DFT results

* Ga3InAs2Sb2 (Pm): PET-OMAD-S (machine-learned potential) formation energy -0.17 eV atom⁻¹
* Zn4P2IBr (P3m1), 2 + 2 superlattice: PET-OMat-S+D3(BJ) (machine-learned potential) formation energy -0.38 eV atom⁻¹
* Ga3AsSb2 (P3m1): revPBE+D3(BJ) (remark: doubtful: it includes the strain energy of another functional's geometry) formation energy -0.11 eV atom⁻¹
* NbVO4 (I-4m2): r2SCAN (remark: doubtful: it includes the strain energy of another functional's geometry) formation energy -2.81 eV atom⁻¹
* Al2CuCo (P2_1): LAK (remark: doubtful: it includes the strain energy of another functional's geometry) formation energy -0.24 eV atom⁻¹
* Cd2AsI, sheet: PET-OMat-S+D3(BJ) (machine-learned potential) formation energy -0.20 eV atom⁻¹
* niobium disulphide, freestanding sheet: MACE-MPA-0 (machine-learned potential) (remark: doubtful: it includes the strain energy of another functional's geometry) formation energy -0.98 eV atom⁻¹
* TiZrSiGe (Pm): PBE formation energy -0.76 eV atom⁻¹
* Zr2Hf2CN3 (C2/m), 2 + 2 superlattice: PBEsol formation energy -1.77 eV atom⁻¹
* ordered WS0.5Se1.5 (P-3m1): optB88-vdW (remark: doubtful: it includes the strain energy of another functional's geometry) formation energy -0.61 eV atom⁻¹
* molybdenum mononitride (P6_3/mmc): BLYP (remark: doubtful: it includes the strain energy of another functional's geometry) formation energy -0.48 eV atom⁻¹; vs measured: MoN (phase not stated): formation enthalpy -70 kJ/mol
* CaZrIr4 (Pmma), 2 + 2 superlattice: PBEsol formation energy -0.57 eV atom⁻¹
* W2FeMnSi4 (Pmc2_1), 2 + 2 superlattice: PBE (remark: doubtful: it includes the strain energy of another functional's geometry) formation energy -0.03 eV atom⁻¹
* W2VNbGe4Si4 (Pmmm), 1 + 1 superlattice: SCAN (remark: doubtful: it includes the strain energy of another functional's geometry) formation energy -0.19 eV atom⁻¹
* PtCoSi2 (P4mm): PET-OMat-S (machine-learned potential) formation energy -0.49 eV atom⁻¹
* PbAl2CaSi (P3m1): r2SCAN (remark: doubtful: it includes the strain energy of another functional's geometry) formation energy -0.23 eV atom⁻¹
* Ni4PtPdCo2 (P2/m), 2 + 2 superlattice: PBEsol formation energy 0.03 eV atom⁻¹
* NbTaY2O8 (P2), 1 + 1 superlattice: RPBE (remark: doubtful: it includes the strain energy of another functional's geometry) formation energy -3.11 eV atom⁻¹
* H2CaCdO2Cl2 (P3m1), 1 + 1 superlattice: SevenNet-0 (machine-learned potential) formation energy -1.68 eV atom⁻¹
* CrTiN2 (P4/mmm): PBE formation energy -1.09 eV atom⁻¹
* WO3 (P4/nmm): PBE (remark: doubtful: it includes the strain energy of another functional's geometry) formation energy -2.15 eV atom⁻¹; vs measured: WO3 (P21/c): formation enthalpy -200.84 kcal/mol (298 K, yellow form)
* ordered In0.5Ga0.5S, freestanding sheet: PBE+D3(BJ) formation energy -0.56 eV atom⁻¹
* BiNaTeSe (P3m1), 3 + 3 superlattice: PBE formation energy -0.49 eV atom⁻¹
* BiAuPCl (R3m): vdW-DF-cx (remark: doubtful: it includes the strain energy of another functional's geometry) formation energy -0.03 eV atom⁻¹